According to PBEsol, Pd1 Se1 [P6₃/mmc, no. 194] has a near-Fermi-level density of states (DOS, window half-width ≈ 0.2 eV) of 0.482 states/eV per atom and a mean Fermi speed of 4.689 10⁵ m/s.

According to vdW-DF-cx, Cu2 Ge1 Hg1 Se3 Te1 [Cm, no. 8] has a near-Fermi-level density of states (DOS, window half-width ≈ 0.2 eV) of 0.050 states/eV per atom.

According to r²SCAN, Ge3Se2S [Amm2] has a near-Fermi-level density of states (DOS, window half-width ≈ 0.2 eV) of 0.067 states/eV per atom.

According to HSE03, epsilon-TiO (+1.5% biaxial strain in the (0001) plane) has a near-Fermi-level density of states (DOS, window half-width ≈ 0.2 eV) of 0.084 states/eV per atom.

At the AM05 level, Ni2Cu [P-3m1] shows a near-Fermi-level density of states (DOS, window half-width ≈ 0.2 eV) of 1.375 states/eV per atom, a mean Fermi speed of 2.431 10⁵ m/s, a spin polarization P close to the Fermi level of -66.57 % and a maximum local spin moment of 0.431 Bohr magnetons.

At the LDA+SOC level, Ag2 Ba1 Ca2 Ga2 [R-3m, no. 166] shows a near-Fermi-level density of states (DOS, window half-width ≈ 0.2 eV) of 0.836 states/eV per atom.

At the PBEsol level, ZrS [P4/nmm] (+3% biaxial strain in the (110) plane) shows a near-Fermi-level density of states (DOS, window half-width ≈ 0.2 eV) of 0.703 states/eV per atom, a mean Fermi speed of 4.659 10⁵ m/s, a strain energy E_s of 28.57 meV/atom and a mean biaxial stress (tension positive) of 7.979 GPa.

At the PBEsol level, Hg2 Mg4 Pd1 [R-3m, no. 166] (on the lattice of Mg4PdZn2) shows a near-Fermi-level density of states (DOS, window half-width ≈ 0.2 eV) of 0.288 states/eV per atom.

According to r2SCAN-L, rock-salt InP [Fm-3m] (-1.5% biaxial strain in the (001) plane) has a near-Fermi-level density of states (DOS, window half-width ≈ 0.2 eV) of 0.527 states/eV per atom, a mean Fermi speed of 6.523 10⁵ m/s, a strain energy E_s of 5.388 meV/atom and a mean biaxial stress (tension positive) of -2.843 GPa.

At the r²SCAN level, Cr3 Rh4 [I4/mmm, no. 139] (+3% biaxial strain in the (001) plane) shows a near-Fermi-level density of states (DOS, window half-width ≈ 0.2 eV) of 1.141 states/eV per atom and a mean biaxial stress (tension positive) of 10.50 GPa.

At the PBEsol level, Bi5 In1 Ta3 [P6/mmm, no. 191] (on the lattice of InTi3Bi5) (remark: doubtful) shows a near-Fermi-level density of states (DOS, window half-width ≈ 0.2 eV) of 0.526 states/eV per atom.

According to r²SCAN, C1 Sr3 [Cmme, no. 67] (at 1 GPa) has a near-Fermi-level density of states (DOS, window half-width ≈ 0.2 eV) of 0.984 states/eV per atom.

According to v2-sregTM, Ag2 Cu2 Ir3 [I4mm, no. 107] has a near-Fermi-level density of states (DOS, window half-width ≈ 0.2 eV) of 0.702 states/eV per atom.

According to GFN1-xTB (tight binding), ordered Ge₁.₅Si₀.₅C [Cm, no. 8] (at 7.5 GPa) has a near-Fermi-level density of states (DOS, window half-width ≈ 0.2 eV) of 0.063 states/eV per atom.

According to HSE06, Au1 Pd3 Y2 [P4mm, no. 99] (+1.5% uniaxial strain along [100]) (remark: doubtful) has a near-Fermi-level density of states (DOS, window half-width ≈ 0.2 eV) of 0.314 states/eV per atom.

According to r2SCAN+D3(BJ), Zr3AlN [Cmcm] (+3% uniaxial strain along [001], other dimensions held) has a near-Fermi-level density of states (DOS, window half-width ≈ 0.2 eV) of 0.508 states/eV per atom, a strain energy E_s of 12.24 meV/atom and a uniaxial stress (+ tensile, − compressive) of 7.348 GPa.

At the TM level, InAlTe2 [R-3m] shows a near-Fermi-level density of states (DOS, window half-width ≈ 0.2 eV) of 0.245 states/eV per atom and a mean Fermi speed of 6.799 10⁵ m/s.

According to SOGGA, C3 In4 [R-3m, no. 166] has a near-Fermi-level density of states (DOS, window half-width ≈ 0.2 eV) of 0.047 states/eV per atom.

At the r²SCAN level, Ga1 H6 Sb1 [Fm-3m, no. 225] shows a near-Fermi-level density of states (DOS, window half-width ≈ 0.2 eV) of 0.109 states/eV per atom.

According to HSE06, In5 Pd1 [P4/mmm, no. 123] has a near-Fermi-level density of states (DOS, window half-width ≈ 0.2 eV) of 0.352 states/eV per atom.

At the HSE12 level, Mn2Co3Pt2Ni [I-4m2] shows a near-Fermi-level density of states (DOS, window half-width ≈ 0.2 eV) of 0.296 states/eV per atom, a spin polarization P close to the Fermi level of -42.08 % and a maximum local spin moment of 4.027 Bohr magnetons.

According to HISS, Al1 Ni2 V1 [P4/mmm, no. 123] (+2% biaxial strain in the (001) plane, other dimensions held) has a near-Fermi-level density of states (DOS, window half-width ≈ 0.2 eV) of 0.502 states/eV per atom, a mean Fermi speed of 4.204 10⁵ m/s, a strain energy E_s of 12.64 meV/atom and a mean biaxial stress (tension positive) of 8.283 GPa.

At the PBEsol level, Cu2 Ge4 La3 [C2/m, no. 12] (+2.4% uniaxial strain along [100], other dimensions held) shows a near-Fermi-level density of states (DOS, window half-width ≈ 0.2 eV) of 0.443 states/eV per atom, a strain energy E_s of 4.964 meV/atom and a uniaxial stress (+ tensile, − compressive) of 3.338 GPa.

According to optB88-vdW, C4 Mo1 Ti2 Zr1 [C2/m, no. 12] has a near-Fermi-level density of states (DOS, window half-width ≈ 0.2 eV) of 0.355 states/eV per atom.

At the revTPSS level, Si2 Ta1 [C2/m, no. 12] shows a near-Fermi-level density of states (DOS, window half-width ≈ 0.2 eV) of 0.544 states/eV per atom.

According to mBEEF, Ag1 In3 Sb3 [I4mm, no. 107] has a near-Fermi-level density of states (DOS, window half-width ≈ 0.2 eV) of 0.475 states/eV per atom.

At the TPSS level, ε-Cu₃Sn [Pmmn, no. 59] shows a near-Fermi-level density of states (DOS, window half-width ≈ 0.2 eV) of 0.267 states/eV per atom.

According to r²SCAN, Ga3 Zr2 [Cmcm, no. 63] has a near-Fermi-level density of states (DOS, window half-width ≈ 0.2 eV) of 0.399 states/eV per atom.

At the BEEF-vdW level, Al1 Cu7 [P2/m, no. 10] shows a near-Fermi-level density of states (DOS, window half-width ≈ 0.2 eV) of 0.275 states/eV per atom.

At the AM05 level, Cu3ZnAl2 [P4/mmm] shows a near-Fermi-level density of states (DOS, window half-width ≈ 0.2 eV) of 0.212 states/eV per atom.

At the LDA level, Ag1 F5 Rb2 [P4/mmm, no. 123] (-1.5% uniaxial strain along [100], other dimensions held) shows a near-Fermi-level density of states (DOS, window half-width ≈ 0.2 eV) of 0.539 states/eV per atom, a strain energy E_s of 0.550 meV/atom and a uniaxial stress (+ tensile, − compressive) of -0.924 GPa.

At the HSE06 level, Cu2 Hg1 S4 Sb1 [I-42m, no. 121] shows a near-Fermi-level density of states (DOS, window half-width ≈ 0.2 eV) of 0.337 states/eV per atom.